LDA (VWN) predicts that diarsenic triselenide [No. 62] has a hole mass (harmonic mean over directions) of 0.777 m_e.
r2SCAN predicts that InB$_3$N$_4$ [No. 38] ((010) plane strained biaxially by +1.5%, remaining dimensions unchanged) has a hole mass (harmonic mean over directions) of 0.581 m_e, an energy relative to the unstrained cell of 8.039 meV/atom and a mean in-plane stress, positive in tension of 8.968 GPa.
r2SCAN gives In4GaYN6 [P3] a hole mass (harmonic mean over directions) of 1.357 m_e.
r2SCAN predicts that SrAl$_2$P$_2$ [No. 194] has a hole mass (harmonic mean over directions) of 0.223 m_e and a median energy of the optical transitions of 4.285 eV.
sX-LDA gives Cu2MnCl4 [I-4] a hole mass (harmonic mean over directions) of 1.199 m_e and a largest spin moment on one atom of 4.686 μB.
PBEsol predicts that MgAsP [No. 33] has a hole mass (harmonic mean over directions) of 0.851 m_e.
BLYP gives Ti2PtNiSi2 [R3m] a hole mass (harmonic mean over directions) of 1.244 m_e.
HSE06+D3(BJ) predicts that C$_{12}$H$_{10}$Cl$_2$CdN$_2$O$_4$ [No. 2] (remark: doubtful) has a hole mass (harmonic mean over directions) of 1.694 m_e.
HLE17 gives C$_8$O$_4$Te$_2$ [No. 58] a hole mass (harmonic mean over directions) of 0.884 m_e.
r²SCAN+D3(BJ) predicts that InGa$_3$Te$_2$Se$_2$ [No. 8] has a hole mass (harmonic mean over directions) of 0.250 m_e.
TASK gives diantimony tritelluride [No. 42] a hole mass (harmonic mean over directions) of 0.178 m_e. In the lab, Sb2Te3 (trigonal, R-3m) shows a hole mass of 0.34 m_e (density-of-states).
PBEsol predicts that Sc$_4$TeSe$_5$ [No. 5] has a hole mass (harmonic mean over directions) of 0.317 m_e.
mTASK predicts that NaP$_3$O$_4$Br$_2$ [No. 38] has a hole mass (harmonic mean over directions) of 0.735 m_e.
TASK predicts that InPO4 [P6222] (remark: doubtful) has a hole mass (harmonic mean over directions) of 2.678 m_e.
WC predicts that InScZnO$_4$ [No. 160] (biaxially strained by -1% in the (0001) plane) has a hole mass (harmonic mean over directions) of 1.936 m_e, an energy relative to the unstrained cell of 2.425 meV/atom and a mean in-plane stress, positive in tension of -3.199 GPa.
TM predicts that CdSc$_2$O$_4$ [No. 111] has a hole mass (harmonic mean over directions) of 1.969 m_e.
LDA gives carbon dioxide [No. 136] (remark: doubtful) a hole mass (harmonic mean over directions) of 2.762 m_e.
MN15-L predicts that Zr$_3$TiO$_8$ [No. 215] (biaxially strained by -1.2% in the (001) plane) (remark: doubtful) has a hole mass (harmonic mean over directions) of 2.434 m_e.
PBEsol predicts that C$_5$RuSe$_5$ [No. 15] (at a pressure of 4 GPa) has a hole mass (harmonic mean over directions) of 0.932 m_e.
r2SCAN gives AcLaTl$_2$Te$_3$Se [No. 12] (ordering with Cm symmetry, 42% of pairs unlike) a hole mass (harmonic mean over directions) of 0.317 m_e and an energy relative to the Pm order of -1.317 meV/atom.
PBEsol gives Pb4CdS5 [I4/mmm] a hole mass (harmonic mean over directions) of 0.199 m_e and a median energy of the optical transitions of 2.900 eV.
LDA predicts that magnesium aluminium oxide [No. 63] (remark: doubtful) has a hole mass (harmonic mean over directions) of 1.176 m_e.
PBEsol predicts that RbKCdO$_2$ [No. 107] (biaxially strained by +3% in the (001) plane) has a hole mass (harmonic mean over directions) of 2.193 m_e, a median energy of the optical transitions of 5.477 eV, an energy relative to the unstrained cell of 4.514 meV/atom and a mean in-plane stress, positive in tension of 1.121 GPa.
AM05 gives Na$_2$AlH$_5$ [No. 123] a hole mass (harmonic mean over directions) of 0.921 m_e.